According to SCAN+rVV10, rhombohedral AlB$_4$P$_3$As$_2$ [#160] has a directionally averaged hole effective mass (harmonic mean) of 0.373 mₑ.
Experiment gives TiO2 (anatase, I41/amd) a hole mass of 0.8 m_e. According to GGA-PBEsol, brookite titanium dioxide [#61] has a directionally averaged hole effective mass (harmonic mean) of 1.464 mₑ.
At the rVV10 level, C6Cl2N2S4 [P21/c] (+1.2% biaxial strain in the (001) plane) (remark: doubtful) shows a directionally averaged hole effective mass (harmonic mean) of 3.596 mₑ.
According to r²SCAN, Pb2B2SiO7 [P-421m] has a directionally averaged hole effective mass (harmonic mean) of 1.836 mₑ.
At the r²SCAN level, monoclinic BAl$_3$As$_2$P$_2$ [#6] (remark: doubtful) shows a directionally averaged hole effective mass (harmonic mean) of 0.430 mₑ.
According to GLLB-SC, trigonal ZnLiNaTe$_2$ [#156] (+1.5% equibiaxial strain in (0001)) has a directionally averaged hole effective mass (harmonic mean) of 0.437 mₑ.
At the mBJ level, MgCd3STe3 [R3m] shows a directionally averaged hole effective mass (harmonic mean) of 0.386 mₑ.
According to SCAN, tetragonal ordered Sr$_{0.5}$Ca$_{0.5}$MoO$_4$ [#82] (remark: doubtful) has a directionally averaged hole effective mass (harmonic mean) of 2.349 mₑ.
At the GGA-PBEsol level, tetragonal Sn$_2$PbCaO$_6$ [#123] (remark: doubtful) shows a directionally averaged hole effective mass (harmonic mean) of 1.710 mₑ.
At the DFT-LDA level, orthorhombic nitrogen [#71] (remark: doubtful) shows a directionally averaged hole effective mass (harmonic mean) of 5.228 mₑ.
According to r²SCAN, rhombohedral InPF$_6$ [#148] has a directionally averaged hole effective mass (harmonic mean) of 4.002 mₑ.
At the HSE level, ScCsTe2O8 [P-3m1] (remark: doubtful) shows a directionally averaged hole effective mass (harmonic mean) of 3.250 mₑ.
According to DFT-LDA, monoclinic Hg$_3$Pb$_3$S$_2$Se$_4$ [#8] has a directionally averaged hole effective mass (harmonic mean) of 0.520 mₑ.
At the GGA-PBEsol level, orthorhombic MnCsFrF$_5$ [#47] (remark: doubtful) shows a directionally averaged hole effective mass (harmonic mean) of 2.141 mₑ.
At the GGA-PBEsol level, chalcopyrite magnesium germanium phosphide (+3% equibiaxial strain in (001)) shows a directionally averaged hole effective mass (harmonic mean) of 0.256 mₑ, a median energy of optical transitions of 4.017 eV, a strain energy per atom of 8.070 meV per atom and a mean in-plane stress σ$_∥$ (positive = tensile) of 1.930 GPa.
At the r²SCAN+D3(BJ)-ATM level, triclinic C$_3$H$_5$N$_9$ [#2] (-1.5% equibiaxial strain in (001)) shows a directionally averaged hole effective mass (harmonic mean) of 5.366 mₑ, a strain energy per atom of 0.683 meV per atom and a mean in-plane stress σ$_∥$ (positive = tensile) of -0.761 GPa.